DFT results

## luzonite Ga3AlAs4 (P-43m), Si on As's site, an ordered alloy
DFT-HSE06 results
remark: not checked against measurements
maximum stable charge state: 0.00 e
lowest stable charge state: -1 e

## ordered In₀.₅Al₀.₅P (P4̄m2), bismuth at the aluminum position
DFT-HSE06 results
maximum stable charge state: 2 e
lowest stable charge state: 0.00 e